First-principles data

Crystal & Symmetry & Case & Functional & Remark & E$_{vac}$ − E$_{VBM}$ [eV] \\
\hline
epsilon-iron monosilicide(001) slab & P2$_1$3 & 4.5 Å film & rev-vdW-DF2 & doubtful & 4.87 \\
SnPt$_2$S$_2$Te$_2$Se$_2$ & - & ultrathin sheet & r²SCAN & - & 5.82 \\